Crystal; Symmetry; Case; Method; Computed minimum direct band gap [eV]
monoclinic ZnN₂F₂; C2/m, no. 12; under 1 GPa; PBEsol+D3; 5.248
MgHgS2; Cm; -; TASK; 2.689